Calculated properties

DFT-HSE06 gives IrTi<sub>8</sub>Al<sub>15</sub>O<sub>40</sub> (space group P1) a volume of 10.2 Å³/atom.
Measurements on SnSe (Pnma) find a formation enthalpy of -92 kJ/mol (298 K). r2SCAN+rVV10 predicts that orthorhombic SnSe (space group Pnma) (non-spin-polarized) has a formation energy of -0.48 eV/atom.
DFT-r2SCAN predicts that a (01-12) slab of SnLa<sub>2</sub>CaO<sub>6</sub> (space group R-3) has a surface energy of 1.23 J/m2.
DFT-r2SCAN gives the neutral Se vacancy in ZnEr<sub>2</sub>Se<sub>4</sub> (space group R-3m) (remark: 4f moments left out) a change of the net moment by a vacancy of 0.00 μB.
the study of adsorption in HSE06 (starting from r2SCAN's structures) gives the (001) surface of Ni2Sn (space group I4/mmm) an adsorption energy of H by HSE06 of 0.00 eV, an adsorption energy of CO by HSE06 of -1.37 eV and an adsorption energy of H less that of CO by HSE06 of 1.38 eV.
r2SCAN+rVV10 predicts that CaSn2As2 (space group R-3m) (no spin) has a formation energy of -0.63 eV/atom.
DFT-r2SCAN predicts that IrRuY<sub>2</sub> (space group P4/mmm) has a shear modulus of 54 GPa and a Young's modulus of 142 GPa.
DFT-HSE06 predicts that AlNaTe<sub>2</sub> (space group I4/mcm) has a calculated least direct gap of 2.03 eV.
DFT-r2SCAN predicts that the neutral N vacancy in MoCoN<sub>2</sub> (space group P6<sub>3</sub>/mmc) has a change of the net moment by a vacancy of 0.91 μB.
r2SCAN+rVV10 gives Ti2Sn3TaSe3S3 (space group P63) a volume of 22.3 Å³/atom.
r2SCAN+rVV10 gives ordered ZnBe<sub>4</sub>Se<sub>3.5</sub>S<sub>1.5</sub> (space group P2) a hole mass in the lightest direction of 0.36 mₑ, a hole mass in the heaviest direction of 1.47 mₑ, a distance from the holes' edge to the other spin's of 0.00 eV and a holes' distance to the next band at their edge of 0.06 eV.
DFT-HSE06 gives IrAlI<sub>2</sub>Br<sub>4</sub> (space group P-1) a calculated least direct gap of 2.75 eV and a calculated band gap with spin-orbit coupling of 2.60 eV.
DFT-r2SCAN gives a (1-11) slab of Ni<sub>7</sub>CoSi<sub>8</sub> (space group P-1) (non-spin-polarized) a work function of 4.74 eV.
DFT-HSE06 gives V<sub>3</sub>O<sub>5</sub>B (space group P2<sub>1</sub>2<sub>1</sub>2) a calculated band gap of 1.39 eV.
DFT-r2SCAN predicts that a (015) slab of W<sub>2</sub>VB<sub>4</sub> (space group Immm) has a work function of 4.73 eV.
DFT-r2SCAN gives Mg<sub>11</sub>Sc<sub>4</sub>Si (space group P-6m2) a shear modulus of 26 GPa and a Young's modulus of 65 GPa.
DFT-r2SCAN gives a (10-11) slab of Pd<sub>3</sub>IrSb<sub>4</sub> (space group P-3m1) a work function of 4.59 eV.
DFT-r2SCAN gives the neutral Fe vacancy in Ga<sub>2</sub>Co<sub>3</sub>FeTi<sub>2</sub> (space group Pn-3m) (Fe-rich chemical potentials) a formation energy of 0.67 eV.
r2SCAN+rVV10 predicts that NaSnP (space group R-3m) has a density of 4.05 g/cm³, an energy above competing phases of 125 meV/atom and a cohesive energy of 2.98 eV/atom.
G₀W₀@r2SCAN predicts that LiVO2(OH)2 (space group P21) has a least direct gap by G0W0 from r2SCAN of 6.77 eV and an excess of the least direct gap over the band gap by G0W0 from r2SCAN of 0.02 eV.
DFT-r2SCAN gives AlTiAg<sub>2</sub> (space group P2/m) a density of 7.21 g/cm³, an energy above competing phases of 54 meV/atom, a cohesive energy of 3.67 eV/atom and a states at Fermi level of 0.42 per eV per atom.
r2SCANh gives Bi<sub>3</sub>LaGe<sub>5</sub>HBO<sub>17</sub> (space group P1) a volume of 14.2 Å³/atom.
r2SCAN+U+rVV10 gives TiCr<sub>2</sub>O<sub>8</sub> (space group P-3m1) a formation energy of -1.99 eV/atom.
r2SCAN+rVV10 gives MgP<sub>4</sub> (space group P2<sub>1</sub>/c) a magnetic moment of 0.00 μB/atom.